{"formula": "CsRb2TaTe5", "sg": "P2_1", "xc": "r2SCAN+rVV10, from the elastic constants", "polycrystalline P-wave velocity V_P [km s⁻¹]": 2.34, "transverse elastic wave velocity v_t of the polycrystalline material [km s⁻¹]": 1.33, "Debye characteristic temperature from elastic data [K]": 128}